Computed values

At the rev-vdW-DF2 level, the reaction Ni(CH2CHCH2)Cp(g) + 13/5 Al(C2H5)3(g) → NiAl(s) + 8/5 Al(C2H5)2Cp(g) + 23/5 C2H4(g) + 33/10 H2(g) (remark: this method missed its lab check, putting depositions too far uphill) shows an electronic reaction energy of 2.06 eV, a reaction free energy with each gas at 1 bar (200 °C) of -2.20 eV, a reaction free energy with each gas at 1 bar (300 °C) of -2.93 eV and a reaction free energy with each gas at 1 bar (400 °C) of -3.65 eV.
According to B3LYP-D4/C-PCM, the third TS of the aqueous SiF3-OSi(OH)3 + HF reaction (Si-O bond-breaking pathway, cluster model of SiO2) (3 further explicit waters, etchant at 1 mol/L, associative path; at this point: H transfer) has a Si-O distance (bond to the leaving group) of 1.819 Å and a magnitude of the imaginary frequency of 476 cm-1.
At the ωB97M-V//ωB97X-D3(BJ) level, the gas-phase ion-pair formation e⁻ + Ru(CO)3(PMe3) → Ru(CO)2(PMe3)⁻ + CO⁺ + e⁻ (remark: not checked against measurements) shows a thermochemical threshold energy at 0 K of 15.07 eV.
At the a collision-limit estimate on PBE0-D3(BJ) level, the gas-phase reaction Al(CF3)Cl2 → AlCl2 + CF3 (remark: not checked against measurements) shows a log10 of an upper bound on the high-pressure rate constant in s⁻¹ (200 °C) of -14.1, a log10 of an upper bound on the high-pressure rate constant in s⁻¹ (300 °C) of -8.4 and a log10 of an upper bound on the high-pressure rate constant in s⁻¹ (400 °C) of -4.5.
At the HSE06 level, V_O with NH added, near the amorphous SiO2/amorphous InGaZnO4 interface (0.8 Å into the amorphous InGaZnO4 from interface 1) (remark: one site in one model; a metastable level; this method missed its lab check) shows a transition level above valence band of amorphous InGaZnO4 (+1/0) of 0.99 eV.
At the LAK on r2SCAN geometries level, a Ga atom (neighbours O at 1.87, 1.88 and 1.89 Å; H at 1.56 Å; nearest metal Ga at 2.97 Å; 1.56 Å from the defect) at an O vacancy holding one H (charge +1; as H on metal; the missing O was bonded to 1 In, 1 Ga and 2 Zn; nearest metals Ga at 1.7 Å, Zn at 2.1 Å, Zn at 2.3 Å, In at 2.8 Å and Ga at 3.5 Å) in amorphous InGaZnO_x (In/Ga/Zn molar ratio 1/3/2) (remark: such values missed their lab check; a learned potential made the glass) shows a quadrupole coupling C_Q of ⁷¹Ga of 17.7 MHz and a field-gradient asymmetry η of 0.84.
According to r2SCAN-D4//ωB97X-D3(BJ), the gas-phase MoO2Br2 + Al(CH3)3 ligand-exchange product complex before dissociation into MoO2(CH3)Br and Al(CH3)2Br (singlet) (remark: not checked against measurements) has an enthalpy at 298 K relative to the separated reactants of -135.7 kJ/mol.
According to transition-state theory on r2SCAN+rVV10, the reaction O-[C3H9Si]* + Ru(EtCp)2 → O-Ru(EtCp)* + [C3H9Si]EtCp (Ru(EtCp)2 = bis(ethylcyclopentadienyl)ruthenium) at a full inhibitor layer of (dimethylamino)trimethylsilane (bound by SiMe3(NMe2) + H* → SiC3H9* + C2H7N; 3.4 per nm²) on non-crystalline InGaZnO4 with 6.9 surface OH groups per square nanometer (1.16 nm² cell, gas at 10 Pa) (remark: not checked against measurements; crowded by its periodic images; from a constrained structure, not a true saddle; one patch of a glass that a learned potential made; the slab has a lower form; with estimated vibrations) has a log10 of the prefactor of the reaction from the adsorbed state in s⁻¹ (250 °C) of 12.7 and a log10 of the rate constant of the reaction from the adsorbed state in s⁻¹ (250 °C) of -46.9.
According to ωB97M-V/SMD//B3LYP-D4, the intermediate in the aqueous cleavage of the Si-C bond of Si(OH)2F-CH2SiH3 (a cluster model of SiC or SiCO) by water (3 further explicit waters, in pure water, associative path; at this point: adduct) has a Si-C Wiberg bond order (bond to the leaving group) of 0.75, an intrinsic atomic orbital charge on the central Si of 1.81 e and an intrinsic atomic orbital charge on the leaving C of -1.11 e.
According to transition-state theory on rev-vdW-DF2//r2SCAN+rVV10, the reaction [C5H9O2]* + HfCp(NMe2)3 → NMe2* + [C5H9O2]Hf(C5H5)(NMe2)2* (HfCp(NMe2)3 = (cyclopentadienyl)tris(dimethylamido)hafnium) at a full inhibitor layer of pivalic acid (bound by tBuCOOH → C5H9O2* + ½ H2; 3.8 per nm²) on bare ruthenium(0001) (1.57 nm² cell, gas at 10 Pa) (remark: not checked against measurements; from a constrained structure, not a true saddle; its electronic state is in doubt; the final products' energy is unknown; with estimated vibrations) has a log10 of the net rate per site in s⁻¹, ignoring competing reactions (150 °C) of -54.6, a log10 of the net rate per site in s⁻¹, ignoring competing reactions (250 °C) of -45.5 and a log10 of the net rate per site in s⁻¹, ignoring competing reactions (350 °C) of -39.3.
According to PBEsol + Kubo-Greenwood, a random distribution of Si on the Ti sublattice of titanium disilicide (#63) (6.1 per 100 lattice sites, or 18% of the Ti sites, atoms at rest, averaged over directions) (remark: not checked against measurements; many defects may have changed form on relaxing) has a residual resistivity of 141 μΩ cm and a residual resistivity per defect concentration of 23 μΩ cm per % of sites.
According to ωB97M-V//r2SCAN+rVV10, bis(ethylbenzene)molybdenum adsorbed on a full inhibitor layer of butanal (bound by butanal → C4H8O*; 0.9 per nm²) on amorphous Si3N4, surface groups: 4.3 NH2/nm² + 4.3 NH/nm² (1.16 nm² cell) (remark: not checked against measurements; crowded by its periodic images; one patch of a glass that a learned potential made; the slab has a lower form) has a molecular adsorption energy (negative if bound) of -1.31 eV.